formula, space group, system, theory, remark, result
CaFH3K2, "Immm, #71", -0.5% biaxial strain in the (001) plane, DFT (PBEsol), -, average volume per atom 18.8 Å3/atom
Mo3Ni2, "C2/m, #12", -, DFT (PBEsol), -, lowest Γ-point phonon frequency excluding acoustic modes (imaginary reported as negative) 123.5 cm⁻¹
cubic perovskite BaO3Os, -, at 16 GPa, BEEF-vdW, -, D(E) averaged from about 0.2 eV below to about 0.2 eV above E_F 0.813 states/eV per atom
ordered Hf0.25Zr0.75WN, "I4mm, #107", -, MACE-MPA-0 (machine-learned potential), -, average volume per atom 13.5 Å3/atom
HfS5SeSn2, "Cm, #8", -, PET-MAD-S 1.6+D3(BJ) (machine-learned potential), -, lowest Γ-point phonon frequency excluding acoustic modes (imaginary reported as negative) 48.40 cm⁻¹
CaO2V, "R-3m, #166", -, hybrid DFT (HSE06), not the ground state; without LO-TO splitting, highest phonon wavenumber at q = 0 (without LO–TO splitting) 481 cm⁻¹
Hg2PbTe4Zn, "P3m1, #156", -, DFT (r2SCAN), -, directional harmonic mean hole mass ⟨1/m_h*⟩⁻¹ 0.221 m_e
Ge2PbTe3, "Cm, #8", -, hybrid DFT (HSE06), -, computed band gap 0.89 eV